First-principles data

[r²SCAN] Ag5In6 [C2/m, no. 12]: mean atoms-in-molecules (AIM) charge on Ag = -0.24 e, mean atoms-in-molecules (AIM) charge on In = 0.20 e
[r2SCAN shifted to the HSE06 gap] Cs2Li3GaO4 [Ibam]: direct absorption onset at α = 1 μm⁻¹ = 5.57 eV, theoretical onset–gap separation (E_onset − E_gap) = 0.06 eV, direct absorption onset at α = 10 μm⁻¹ = 6.09 eV, coefficient of direct absorption for 589 nm light = 0.00 per μm, limiting efficiency of a 0.5-micrometre-thick solar cell based on the direct absorption spectrum = 0.0 %